Computed values

Calculations on gaseous Zn(NEtMe) (name: (ethylmethylamido)zinc) with binary-encounter-Bethe (BEB) theory on Hartree-Fock orbitals with an ωB97M-V threshold (remark: not checked against measurements) yield a σ_ion (total, electron impact, 50 eV) of 12.8 Å², a σ_ion (total, electron impact, 70 eV) of 13.5 Å², a σ_ion (total, electron impact, 100 eV) of 13.2 Å², a σ_ion (total, electron impact, 200 eV) of 10.8 Å², a σ_ion (total, electron impact, 500 eV) of 6.61 Å² and a σ_ion (total, electron impact, 1000 eV) of 4.12 Å².
Calculations on gaseous GeMe2(iPr) (name: isopropyldimethylgermanium) with binary-encounter-Bethe (BEB) theory on Hartree-Fock orbitals with an ωB97M-V threshold (remark: not checked against measurements) yield a σ_ion (total, electron impact, 50 eV) of 17.1 Å², a σ_ion (total, electron impact, 70 eV) of 17.8 Å², a σ_ion (total, electron impact, 100 eV) of 17.1 Å², a σ_ion (total, electron impact, 200 eV) of 13.2 Å², a σ_ion (total, electron impact, 500 eV) of 7.59 Å² and a σ_ion (total, electron impact, 1000 eV) of 4.56 Å².
With binary-encounter-Bethe (BEB) theory on Hartree-Fock orbitals with an ωB97M-V threshold, we obtain for gaseous Mo(OMe)4 (name: tetramethoxomolybdenum) (remark: not checked against measurements; its ionization threshold is unsure; Hartree-Fock's electronic state may differ from DFT's; a ground state's spin is unsure) a σ_ion (total, electron impact, 50 eV) of 19.7 Å², a σ_ion (total, electron impact, 70 eV) of 21.6 Å², a σ_ion (total, electron impact, 100 eV) of 21.7 Å², a σ_ion (total, electron impact, 200 eV) of 18.0 Å², a σ_ion (total, electron impact, 500 eV) of 11.0 Å² and a σ_ion (total, electron impact, 1000 eV) of 6.74 Å².
With binary-encounter-Bethe (BEB) theory on Hartree-Fock orbitals with an ωB97M-V threshold, we obtain for gaseous HfBr(NMe2)2 (name: bromobis(dimethylamido)hafnium) (remark: not checked against measurements; Hartree-Fock's electronic state may differ from DFT's) a σ_ion (total, electron impact, 50 eV) of 22.7 Å², a σ_ion (total, electron impact, 70 eV) of 23.8 Å², a σ_ion (total, electron impact, 100 eV) of 22.9 Å², a σ_ion (total, electron impact, 200 eV) of 18.0 Å², a σ_ion (total, electron impact, 500 eV) of 10.5 Å² and a σ_ion (total, electron impact, 1000 eV) of 6.33 Å².
With binary-encounter-Bethe (BEB) theory on Hartree-Fock orbitals with an ωB97M-V threshold, we obtain for gaseous GaH(NEtMe) (name: (ethylmethylamido)hydridogallium) (remark: not checked against measurements) a σ_ion (total, electron impact, 50 eV) of 13.0 Å², a σ_ion (total, electron impact, 70 eV) of 13.8 Å², a σ_ion (total, electron impact, 100 eV) of 13.4 Å², a σ_ion (total, electron impact, 200 eV) of 10.8 Å², a σ_ion (total, electron impact, 500 eV) of 6.49 Å² and a σ_ion (total, electron impact, 1000 eV) of 4.02 Å².
With binary-encounter-Bethe (BEB) theory on Hartree-Fock orbitals with an ωB97M-V threshold, we obtain for gaseous Si(NH2) (name: amidosilicon) (remark: not checked against measurements) a σ_ion (total, electron impact, 50 eV) of 6.70 Å², a σ_ion (total, electron impact, 70 eV) of 6.64 Å², a σ_ion (total, electron impact, 100 eV) of 6.14 Å², a σ_ion (total, electron impact, 200 eV) of 4.57 Å², a σ_ion (total, electron impact, 500 eV) of 2.56 Å² and a σ_ion (total, electron impact, 1000 eV) of 1.53 Å².
With binary-encounter-Bethe (BEB) theory on Hartree-Fock orbitals with an ωB97M-V threshold, we obtain for gaseous Zr(NMe2)4 (name: tetrakis(dimethylamido)zirconium (TDMAZ)) (remark: not checked against measurements; Hartree-Fock's electronic state may differ from DFT's) a σ_ion (total, electron impact, 50 eV) of 33.7 Å², a σ_ion (total, electron impact, 70 eV) of 35.9 Å², a σ_ion (total, electron impact, 100 eV) of 35.1 Å², a σ_ion (total, electron impact, 200 eV) of 27.9 Å², a σ_ion (total, electron impact, 500 eV) of 16.4 Å² and a σ_ion (total, electron impact, 1000 eV) of 9.97 Å².
Calculations on gaseous NbMe2 (name: dimethylniobium) with binary-encounter-Bethe (BEB) theory on Hartree-Fock orbitals with an ωB97M-V threshold (remark: not checked against measurements; Hartree-Fock's electronic state may differ from DFT's) yield a σ_ion (total, electron impact, 50 eV) of 12.0 Å², a σ_ion (total, electron impact, 70 eV) of 12.3 Å², a σ_ion (total, electron impact, 100 eV) of 11.7 Å², a σ_ion (total, electron impact, 200 eV) of 9.00 Å², a σ_ion (total, electron impact, 500 eV) of 5.19 Å² and a σ_ion (total, electron impact, 1000 eV) of 3.12 Å².
With binary-encounter-Bethe (BEB) theory on Hartree-Fock orbitals with an ωB97M-V threshold, we obtain for gaseous YBr (name: yttrium monobromide) (remark: not checked against measurements; Hartree-Fock's electronic state may differ from DFT's) a σ_ion (total, electron impact, 50 eV) of 10.3 Å², a σ_ion (total, electron impact, 70 eV) of 9.89 Å², a σ_ion (total, electron impact, 100 eV) of 8.95 Å², a σ_ion (total, electron impact, 200 eV) of 6.48 Å², a σ_ion (total, electron impact, 500 eV) of 3.58 Å² and a σ_ion (total, electron impact, 1000 eV) of 2.12 Å².
Calculations on gaseous Nb(NtBu)Cl (name: (tert-butylimido)chloroniobium) with binary-encounter-Bethe (BEB) theory on Hartree-Fock orbitals with an ωB97M-V threshold (remark: not checked against measurements; Hartree-Fock's electronic state may differ from DFT's) yield a σ_ion (total, electron impact, 50 eV) of 19.6 Å², a σ_ion (total, electron impact, 70 eV) of 20.6 Å², a σ_ion (total, electron impact, 100 eV) of 20.0 Å², a σ_ion (total, electron impact, 200 eV) of 15.7 Å², a σ_ion (total, electron impact, 500 eV) of 9.18 Å² and a σ_ion (total, electron impact, 1000 eV) of 5.55 Å².
With binary-encounter-Bethe (BEB) theory on Hartree-Fock orbitals with an ωB97M-V threshold, we obtain for gaseous FeH(CO)2 (name: dicarbonylhydridoiron) (remark: not checked against measurements; Hartree-Fock's electronic state may differ from DFT's; a ground state's spin is unsure) a σ_ion (total, electron impact, 50 eV) of 7.35 Å², a σ_ion (total, electron impact, 70 eV) of 8.17 Å², a σ_ion (total, electron impact, 100 eV) of 8.39 Å², a σ_ion (total, electron impact, 200 eV) of 7.35 Å², a σ_ion (total, electron impact, 500 eV) of 4.75 Å² and a σ_ion (total, electron impact, 1000 eV) of 3.01 Å².
Calculations on gaseous Mo(MeCp)(CO) (name: carbonyl(methylcyclopentadienyl)molybdenum) with binary-encounter-Bethe (BEB) theory on Hartree-Fock orbitals with an ωB97M-V threshold (remark: not checked against measurements; Hartree-Fock's electronic state may differ from DFT's; a ground state's spin is unsure) yield a σ_ion (total, electron impact, 50 eV) of 20.8 Å², a σ_ion (total, electron impact, 70 eV) of 21.9 Å², a σ_ion (total, electron impact, 100 eV) of 21.4 Å², a σ_ion (total, electron impact, 200 eV) of 17.1 Å², a σ_ion (total, electron impact, 500 eV) of 10.1 Å² and a σ_ion (total, electron impact, 1000 eV) of 6.14 Å².